Computed values

Calculations on CsRbAg6Se4 (Cm) with r²SCAN yield a heat of formation of -0.53 eV/atom.